Computed values

crystal & symmetry & system & method & result \\
\hline
GeSSe$_3$ & Ama2 & - & r²SCAN & V/N 30.0 Å^3/atom \\
SrW2O7 & Cmc21 & - & r²SCAN & net magnetization 0.00 μ_B/atom \\
Pb$_2$Sr & P$\bar{3}$m1 & - & r2SCAN+rVV10 & bulk modulus B 35 GPa \\
Lu$_3$InC & P6$_3$/mmc, hexagonal & - & r²SCAN & bulk modulus B 65 GPa \\
Cl$_2$F$_6$O & P2$_1$2$_1$2$_1$ & - & r2SCAN+rVV10 & bulk modulus B 12 GPa \\
AlIr$_2$Mn$_2$ & I4/mmm & - & r²SCAN & V/N 13.9 Å^3/atom \\
B$_4$V$_3$ & Immm & - & r2SCAN+DMFT at 600 K with a fixed double counting, paramagnetic & energy gap from paramagnetic DMFT 0.0 eV; m*/m$_{band}$ (DMFT) 1.18; DMFT electronic specific heat coefficient per formula unit 7.0 mJ/(mol K²); equal-time local moment from DMFT 1.75 Bohr magnetons; local magnetic moment at long times in dynamical mean-field theory 0.12 Bohr magnetons \\
Rh2FeAl & I4/mmm & partner: MgO(001), face: (0 0 1) & a learned potential, on a structure that it relaxed and DFT didn't & W$_{ad}$ on MgO(001) (MLIP energies and relaxed geometry, no DFT relaxation) 2.06 J/m²; MLIP wetting ratio with MgO(001) (MLIP-relaxed structure, no DFT relaxation) 0.35 \\